According to r2SCAN, ZnSc(PO4)(SO4) (I-4m2) has a bulk modulus of 139 GPa.